Computed values

## BaGa$_2$MgP$_4$Sr in Cm
SevenNet-l3i5 (machine-learned potential) results
softest optical mode frequency at q = 0 (negative if unstable): 58.12 cm-1

## BaInCuS3 in Cmcm
r²SCAN results
ΔE$_f$: -1.2 eV atom⁻¹

## HfInNb$_2$ in P4/mmm
HSE06 results
remark: doubtful
mean magnitude of the group velocity on the Fermi surface: 4.080 10⁵ m/s

## BiKZn in P4/nmm
GGA-PBEsol results
elastic constant C$_{44}$: 8.19 GPa
VRH Poisson's ratio: 0.286
longitudinal wave speed c$_L$ in a polycrystal: 2.517 km/s
polycrystalline shear wave velocity: 1.377 km/s
Debye temperature (elastic): 147.2 K

## Ga$_3$Ni$_5$ in Cmmm
LDA results
ΔE$_f$: -0.4 eV atom⁻¹

## PtSn3S6Se2 in C2
HSE06 results
computed min. direct gap: 1.696 eV

## AuCaO$_2$ in Cmmm
HSE06 results
remark: doubtful: it includes the strain energy of another functional's geometry
ΔE$_f$: -1.5 eV atom⁻¹

## In$_2$PbSe$_2$Te$_2$ in I$\bar{4}$m2
MACE-MPA-0 (machine-learned potential) results
remark: without LO-TO splitting
maximum zone-center phonon frequency (no LO-TO splitting): 198 cm-1

## As$_2$Ga$_2$InP in P3m1, (0001) plane strained biaxially by -1.5%
GGA-PBEsol results
remark: doubtful: the gap is so narrow that the bands may be crossed or inverted
computed min. direct gap: 0.121 eV

## FeNi$_4$Pd$_3$ in Immm
LDA results
electronic density of states near the Fermi level (within about 0.2 eV): 1.305 states/eV per atom
electron spin polarization in an energy window around E$_F$: -71.79 %
maximum atom-resolved spin moment: 3.069 μB

## FeCu2Al4 in R-3m, R-3m order with 50% unlike pairs
PET-OMat-S (machine-learned potential) results
bulk elastic modulus: 112 GPa

## Cr$_3$Fe$_2$O$_{12}$ in P2$_1$/c, keeping the Fe$_2$Se$_3$O$_{12}$ lattice
CHGNet 0.3.0 (machine-learned potential) results
softest optical mode frequency at q = 0 (negative if unstable): 31.75 cm-1